PBEsol run on Nb2SrLi2O7 (space group I4/mmm, no. 139) finished: calculated band gap = 1.58 eV
PBEsol run on Nb2Mo3Co3 (space group Amm2) finished: calculated band gap = 0.00 eV
PBEsol run on ZnMnCd2Te4 (space group Cm, no. 8), +2% uniaxial strain along [100] finished: calculated band gap = 0.57 eV
revTPSS run on TiSiC2 (space group R3m, no. 160), on the lattice of MoSiC2 finished: calculated band gap = 0.94 eV
HSE06 run on wurtzite MgTe (space group P6_3mc, no. 186), +1% biaxial strain in the (0001) plane finished: calculated band gap = 3.02 eV [experiment: unstrained MgTe (β, wurtzite, P63mc): band gap 3.49 eV (direct)]
PBEsol run on Zn3CaS4 (space group P3m1, no. 156) finished: calculated band gap = 1.91 eV
r²SCAN run on In3GaAl2N6 (space group Cm), -1% uniaxial strain along [100] finished: calculated band gap = 1.15 eV
HSE03 run on Bi2OSCl2 (space group P-4m2, no. 115) finished: calculated band gap = 1.89 eV
rev-vdW-DF2 run on InB2N3 (space group Fmm2, no. 42) finished: calculated band gap = 2.06 eV
PBE run on SnPbSeTe (space group P4/mmm, no. 123), +3% uniaxial strain along [100], other dimensions held finished: calculated band gap = 0.00 eV
GW (G₀W₀@PBE) run on ZrHfO4 (space group Cmmm) finished: calculated band gap = 5.32 eV
mBJ run on clinoenstatite (MgSiO3) (space group P2_1/c, no. 14), +1.6% biaxial strain in the (010) plane finished: calculated band gap = 6.94 eV [experiment: unstrained MgSiO3 (enstatite, Pbca): band gap 8.8 eV (300 K, normal-incidence specular reflectance)]
PBE+D3 run on In2NSb (space group P3m1, no. 156) finished: calculated band gap = 0.00 eV
vdW-DF run on Ga3In2YSc3N9 (space group P31m, no. 157) finished: calculated band gap = 1.94 eV
HSE06@PBE run on GeSi9 (space group Cm) finished: calculated band gap = 1.11 eV
PBEsol run on GaInO3 (space group R32, no. 155) finished: calculated band gap = 1.30 eV [experiment: GaInO3 (β-Ga2O3 type, C2/m): band gap 3.3 eV (approximate)]